Calculations on an oxygen vacancy close to the interface between SiO2 and the polar faces of 4H-SiC (model 3) (4.4 Å inside the a-SiO2 layer, measured from interface 2 with the C-face (000-1) of 4H-SiC, site bonded to 2 Si atoms) with DFT-HSE06 (remark: one site in one model; one charge is only metastable; this method missed its lab check) yield a thermodynamic transition level ε(+2/0) relative to the 4H-SiC valence band maximum of -0.45 eV, an EC − ε(+2/0) of 4H-SiC of 3.58 eV, a thermodynamic charge-state transition energy (+2/0) measured from the valence band top of amorphous SiO2 of 2.07 eV, a CTL (+2/0) depth below the a-SiO2 CBM of 5.40 eV, a thermodynamic transition level ε(+1/0) relative to the 4H-SiC valence band maximum of -1.47 eV and an EC − ε(+1/0) of 4H-SiC of 4.61 eV.